Calculated properties

[HSE06] Nb2TiSe6, phosphorus-for-selenium substitution (next to 1 Nb and 2 Ti) in a sheet, substitution level 1/18 (remark: doubtful: it includes the strain energy of another functional's geometry): substitutional energy = 1.02 eV